| Crystal | System | Method | Remark | Result |
|---|---|---|---|---|
| oxygen vacancy (V_O) close to the interface between amorphous Al₂O₃ and amorphous InGaZnO₄ | 2.5 Å deep in a-InGaZnO₄, measured from interface 2 | HISS | one site in one model; the glass itself may hold the carrier; the defect moves or rebonds away from this site; a lower state of another sort isn't counted; a lower structure may be missing; the same calculation in HSE06 missed its lab check | (+2/0) charge transition level above the VBM of amorphous InGaZnO₄ 3.48 eV |
| Ga on Si's site near the interface of amorphous SiO2 on amorphous InGaZnO4 | 1.0 Å into the amorphous SiO2 from interface 2, at a site bonded to 4 O | HISS | one site in one model; a metastable level in HSE06; involves a charge at which the stack's own anions bond to each other; the same calculation in HSE06 missed its lab check | (+1/0) charge transition level above the VBM of amorphous InGaZnO₄ 2.10 eV |
| C substituting for O near the a-HfO₂/a-InGaZnO₄ interface | 3.7 Å deep in a-InGaZnO₄, measured from interface 2 | TASK | one site in one model; a metastable level in HSE06; the glass itself may hold the carrier; includes a wider rearrangement of the stack; an unsure charge correction; the same calculation in HSE06 missed its lab check | (+5/+4) charge transition level above the VBM of amorphous InGaZnO₄ 0.48 eV |